{"compound": "theta-Al2O3", "system": "Al monovacancy (V_Al), charge -1, spin 1, on the Al site with 4 O at a mean 1.77 Å, about C2h symmetry, nucleus: Al with 4 O at 1.75 to 1.80 Å, 3.12 Å from the atom with the most spin, mean of 4 alike", "method": "DD-PBE0 on HSE06 geometries", "²⁷Al quadrupolar coupling constant [MHz]": 5.88, "atomic spin population (Voronoi partitioning) [electrons]": -0.001}
{"compound": "2H-AlN", "system": "substitutional P on the Al site (P_Al), charge +1, spin 1/2, about Cs symmetry, nucleus: Al with 4 N at 1.87 to 1.98 Å, 2.86 Å from the atom with the most spin, mean of 2 alike", "method": "r²SCAN on HSE06 geometries", "remark": "this charge is never the stable one", "²⁷Al quadrupolar coupling constant [MHz]": 4.79, "atomic spin population (Voronoi partitioning) [electrons]": 0.045}